Formula	Case	Functional	Remark	Result
Mo-site Ge in free-standing 2H-MoTe₂ single layer	-	HSE06	the spin is unsure; such sites, shapes and spins missed their lab check	net spin magnetic moment (q = +1) 3 μB; net spin magnetic moment (q = 0) 2 μB
vacant Si site near the boundary between SiO₂ and a Si(110) substrate	6.7 Å from interface 1 into the Si, bonded to 4 Si atoms	HSE06	one site in one model	net spin polarization N↑ − N↓ in charge state -1 1 μB; shortest distance between Si atoms on opposite sides of the vacancy, charge state -1 2.66 Å; Hirshfeld spin population of the most spin-polarized atom, Si, charge state -1 0.31 μB
interstitial H near the interface of Si3N4 on the polar faces of Al0.25Ga0.75N	5.8 Å into the Al0.25Ga0.75N from interface 2, the N face, (000-1), of Al0.25Ga0.75N against Si3N4, bonded to 1 N at charge +1, bonded to 3 Al at charge -1	HSE06	one site in one model	net spin polarization N↑ − N↓ in charge state +1 0.00 μB; distance from the H atom to its nearest bonded neighbor, N, in the +1 charge state 1.008 Å; atomic charge of H in the intrinsic atomic orbital basis, charge state +1 0.24 e
Bi on Sn's site in free-standing monolayer 1T-SnS2	-	HSE06	such sites, shapes and spins missed their lab check	net spin magnetic moment (q = 0) 1 μB; nearest-neighbour Bi–S distance in charge state 0 2.69 Å; Bader (QTAIM) charge of the Bi atom, q = 0 1.46 e; net spin magnetic moment (q = -1) 0.0 μB; nearest-neighbour Bi–S distance in charge state -1 2.77 Å; Bader (QTAIM) charge of the Bi atom, q = -1 1.41 e